At the HSE06 with spin-orbit coupling level, InNaGeSe₄ in I4̄ shows a conduction-band density of states mass md* on the n-type side of 0.30 m₀ and a calculated minimum direct gap minus fundamental gap of 0.01 eV.
At the HSE06 with spin-orbit coupling level, Mg2ZnS3 in Cc shows a conduction-band density of states mass md* on the n-type side of 0.26 m₀ and a calculated minimum direct gap minus fundamental gap of 0.00 eV.